Computed values

crystal & case & method & DFT-PBEsol W_adh for the interface with Cu(001) [J/m2] & wetting ratio W_ad/2γ with Cu(001) (PBEsol) & γ_int with Cu(001) (PBEsol) [J/m2] \\
\hline
CsCl-type TiFe & partner: Cu(001) & PBEsol & 3.52 & 0.96 & 1.42 \\